Calculations on an isolated Ta atom adsorbed at the B-type ledge of Cu(111) (triangular microfacet geometry) with r2SCAN+rVV10 (remark: this method missed its lab check on barriers; the adatom is metastable, as it's lower once it enters or rearranges the surface; functionals disagree on its spin) yield a Ehrlich-Schwoebel barrier by exchange (descent saddle less terrace saddle) of -0.016 eV.